An arsenic substitutional on tantalum (As$_{Ta}$) in B-tantalum pentoxide was studied in r²SCAN with HSE06 band edges, where its N$_{unpaired}$ (q = +2) equals 0.00, its N$_{unpaired}$ (q = +1) equals 1, its N$_{unpaired}$ (q = 0) equals 0.00 and its N$_{unpaired}$ (q = -2) equals 0.00.
Within r2SCAN, the Fe$_{5}$CoGe$_{6}$(100) surface (space group P2/m, No. 10) (top layer half a plane of FeCo, then FeGe$_{3}$) is found to have a local magnetic moment of the topmost Fe atoms of 2.75 μ_B and a local magnetic moment of the topmost Co atoms of 1.51 μ_B.
A neutral arsenic-site vacancy (V$_{As}$) in palladium diarsenide (PdAs$_{2}$) (space group Pa-3, No. 205) (As-rich) was studied in r2SCAN, where its unrelaxed E$_{form}$ equals 2.41 eV and its total magnetic moment change ΔM equals 0.0 μ_B.
the α-zirconium monosilicide(210) surface (top layer Si, then Zr) was studied in r2SCAN, where its direction-averaged surface stress (tensile positive) equals 1.7 N/m.